DFT results

r2SCAN predicts that Ge substituting for Bi in LiBi (space group P4/mmm) (1 in 16) has an energy of substitution of 0.67 eV.

HSE06 gives Ti3W4(0001) (space group R-3m) (film thickness 12.7 Å) an electronic density of states near the Fermi level (within about 0.2 eV) of 0.457 states/eV per atom.

optB88-vdW predicts that a neutral C-on-Al antisite in TiMoAlC (space group P63mc) (32-atom cell) has an electronic density of states near the Fermi level (within about 0.4 eV) of 0.481 states/eV per atom.

r2SCAN predicts that Mn at the Sb position in famatinite-type Cu3SbSe4 (1 out of 4) has a lattice constant a of 5.625 Å, a lattice parameter c of 11.23 Å, a ⟨dNN⟩ (dopant site, 4-fold coordination) of 2.462 Å and a relative change in volume per atom of -1.941 %.

r2SCAN predicts that MnIr4(110) (space group I4/m) (film thickness 8.5 Å) (remark: not the ground state) has an electronic density of states near the Fermi level (within about 0.2 eV) of 0.848 states/eV per atom, a spin polarization ratio near the Fermi energy of 9.81 % and a maximum site-projected spin moment of 3.697 Bohr magnetons.

PBEsol predicts that a neutral Te-on-Au antisite in Co2AuTe4 (space group I41/amd) (28-atom cell) has an electronic density of states near the Fermi level (within about 0.4 eV) of 0.453 states/eV per atom.

HSE12 predicts that La2Ni2Ga (space group C2/c) has an electronic density of states near the Fermi level (within about 0.2 eV) of 0.484 states/eV per atom.

optB88-vdW gives a neutral Zr vacancy defect in HfZrBi (space group I4mm) (27 atoms per supercell, pure elements as reference) (remark: doubtful: it includes the strain energy of another functional's geometry) a defect formation enthalpy ΔHf of 1.74 eV.

HSE12s predicts that a two-dimensional structure of HfTaTi2Se8 (space group Cm) (2L) has a calculated band gap of 0.00 eV.

vdW-DF2 predicts that Cu substituting for Zn (site 3 of 4) in Zn4S3Se (space group R3m) (1 in 16) (remark: doubtful) has a total spin magnetic moment of the cell of 0.480 Bohr magnetons and a maximum site-projected spin moment of 0.157 Bohr magnetons.

r2SCAN gives Cm3CdO4 (space group Pm-3m) (remark: not the ground state) a volume of 15.5 A^3/atom.

HSE12s predicts that a neutral Sc vacancy defect in LaScZn2 (space group P4/mmm) (supercell of 32 atoms) has an electronic density of states near the Fermi level (within about 0.4 eV) of 0.769 states/eV per atom.

HSE06+D3 predicts that a two-dimensional structure of ordered MoSSe0.5Te0.5 (space group Cm) (1 layer thick) has a calculated band gap of 1.93 eV.

HSE06 gives P substituting for O (4-fold site) in CaTiO3 (space group Imma) (1 in 24) an energy of substitution of 8.01 eV.

PBEsol gives Gd2Co2B3C (space group P1) a formation energy per atom of -0.34 eV per atom.

LDA predicts that neutral Fe on the Ge site in Mn4FeGe3 (space group P-31m) (32 atoms per supercell, pure elements as reference) (remark: doubtful: it includes the strain energy of another functional's geometry) has a defect formation enthalpy ΔHf of 1.30 eV.